Computed values

At the PBE0@PBE level, orthorhombic GaAl₂PAs₂ (Imm2) shows a calculated band gap of 2.74 eV.

According to HSE06, cubic TiCuNiGa (F4̄3m) has a calculated band gap of 0.00 eV.

According to HSE06, C15 HfNi₂ has a calculated band gap of 0.00 eV.

According to evGW0@r²SCAN, trigonal Ga₂TeS (P3m1) (P3m1 ordering, 17% unlike pairs) has a calculated band gap of 1.20 eV.

At the r2SCAN level, trigonal CsMgIrCl₆ (P312) shows a calculated band gap of 2.58 eV.

According to PBEsol, IrCo (I41/amd) has a calculated band gap of 0.00 eV.

According to r²SCAN0, trigonal LaYSn₂Sb₂O₁₂ (P31m) has a calculated band gap of 4.63 eV.

At the r²SCAN+rVV10 level, A15 V₃Co (under biaxial strain of +2% in the (110) plane) shows a calculated band gap of 0.00 eV.

At the LAK level, tetragonal Li₃SbS₄ (lithium thioantimonate) (I4/mmm) shows a calculated band gap of 0.00 eV.

According to r2SCAN, orthorhombic ZnNiO₂ (Pmmm) has a calculated band gap of 1.88 eV.

According to HSE12s, tetragonal Li₈Ge (I4/mmm) has a calculated band gap of 0.00 eV.

At the rev-vdW-DF2 level, trigonal As₂SbTe₃ (P3̄m1) shows a calculated band gap of 0.00 eV.